amorphous SiO<sub>2</sub> with 4.1 OH/nm², reaction C2H5O* → C2H4 + OH* at a full inhibitor layer of ethanol (bound by EtOH + OH* → C2H5O* + H2O; 3.4 per nm²), 1.45 nm² cell; transition-state theory on ωB97M-V//r²SCAN+rVV10 (remark: r2SCAN+rVV10 missed its lab check on layers' densities and losses; one patch of a glass that a learned potential made; the slab has a lower form; with estimated vibrations); log10 of net reaction events per site per second at 150 °C, disregarding competing reactions: -18.0; log10 of net reaction events per site per second at 250 °C, disregarding competing reactions: -12.1; log10 of net reaction events per site per second at 350 °C, disregarding competing reactions: -8.1; log10 of net reaction events per site per second at 450 °C, disregarding competing reactions: -5.3
a-Si<sub>3</sub>N<sub>4</sub> with an areal density of 4.3 per nm² for NH<sub>2</sub> and 4.3 per nm² for NH, reaction Ru(tmm)(CO)3 → Ru(tmm)(CO)2* + CO (Ru(tmm)(CO)3 = tricarbonyl(trimethylenemethane)ruthenium) at a full inhibitor layer of acetylacetone (enol) (bound by Hacac + NH2* → C5H7O2* + NH3; 3.4 per nm²), less one molecule per cell,, 1.16 nm² cell, gas at 10 Pa; transition-state theory on ωB97M-V//r²SCAN+rVV10 (remark: not checked against measurements; from a constrained structure, not a true saddle; its edge-sharing tetrahedra may be unusually reactive; one patch of a glass that a learned potential made; the slab has a lower form; with estimated vibrations); log10 of net reaction events per site per second at 150 °C, disregarding competing reactions: -12.6; log10 of net reaction events per site per second at 250 °C, disregarding competing reactions: -10.2; log10 of net reaction events per site per second at 350 °C, disregarding competing reactions: -8.6
amorphous Al2O3 with 7.2 OH per nm², reaction O-H* + MoCl5 → O-MoCl4* + HCl at a full inhibitor layer of hexanethiol (bound by HexSH + OH* → C6H13S* + H2O; 4.5 per nm²), 1.11 nm² cell, gas at 10 Pa; transition-state theory on HSE06-D3(BJ)//r²SCAN+rVV10 (remark: not checked against measurements; from a constrained structure, not a true saddle; its electronic state is in doubt; one patch of a glass that a learned potential made; the slab has a lower form; with estimated vibrations); log10 of net reaction events per site per second at 250 °C, disregarding competing reactions: -18.2; log10 of net reaction events per site per second at 400 °C, disregarding competing reactions: -14.7; log10 of net reaction events per site per second at 550 °C, disregarding competing reactions: -12.4
bare W(110) surface, reaction AlMe2(OiPr) → AlC4H10O* + CH3* (AlMe2(OiPr) = isopropoxodimethylaluminium) at a full inhibitor layer of bis(dimethylamino)dimethylsilane (bound by SiMe2(NMe2)2 → SiC4H12N* + C2H6N*; 1.3 per nm²), 1.48 nm² cell, gas at 10 Pa; transition-state theory on optB88-vdW//r²SCAN+rVV10 (remark: not checked against measurements; from a constrained structure, not a true saddle; the product can fall back, so it assumes a further step that takes 1 s; the top may be a constrained point on the way into the layer; with estimated vibrations); log10 of net reaction events per site per second at 150 °C, disregarding competing reactions: -6.1; log10 of net reaction events per site per second at 250 °C, disregarding competing reactions: -8.0; log10 of net reaction events per site per second at 350 °C, disregarding competing reactions: -9.2